Calculated properties

Task: estimate the PBE result for 1T-LiTiS2 [P-3m1].
Answer: calculated energy band gap 0.00 eV

Task: estimate the HSE06 result for rhombohedral TiCuKI$_6$ [R3, #146].
Answer: calculated energy band gap 1.57 eV

Q: What does DD-RSH-CAM with spin-orbit coupling give for trigonal SrNa$_2$Se$_2$ [P-3m1, #164]?
A: The calculated energy band gap is 4.24 eV.

Q: What does r2SCAN give for GdYIr3Ga [R3m]?
A: The calculated energy band gap is 0.00 eV.

Q: What does r2SCAN+U give for Ca2CuMnO5 [Pmmm]?
A: The calculated energy band gap is 0.09 eV.

Q: What does r2SCAN give for hexagonal AlZnSc [P6$_3$mc, #186]?
A: The calculated energy band gap is 0.00 eV.

Q: What does r2SCAN give for rhombohedral SnIn$_2$HgAu$_2$ [R3m, #160]?
A: The calculated energy band gap is 0.00 eV.

Task: estimate the HSE06 result for hexagonal Sr$_2$SCl$_2$ [P6$_3$mc, #186].
Answer: calculated energy band gap 4.92 eV

Q: What does HSE06 give for monoclinic PdHgO$_2$ [C2/m, #12]?
A: The calculated energy band gap is 1.80 eV.

Task: estimate the HSE06 result for 2H-NbLiSe$_2$ [P6$_3$/mmc, #194].
Answer: calculated energy band gap 1.01 eV

Q: What does HSE06 give for orthorhombic PdAg$_2$Cl$_4$ [Cmce, #64]?
A: The calculated energy band gap is 2.24 eV.

Q: What does HSE06 give for CoSeCl [P-3m1]?
A: The calculated energy band gap is 2.07 eV.

Task: estimate the HSEsol result for CaThTe2 [P63/mmc].
Answer: calculated energy band gap 0.12 eV

Q: What does PBE give for BaSn(SO4)2 [P-3] (no spin)?
A: The calculated energy band gap is 3.90 eV.

Q: What does r2SCAN+rVV10 give for tetragonal Rb$_3$I$_2$ [I4/m, #87]?
A: The calculated energy band gap is 0.62 eV.

Task: estimate the HSE06 result for tetragonal LiSiBO$_4$ [I-4, #82].
Answer: calculated energy band gap 8.62 eV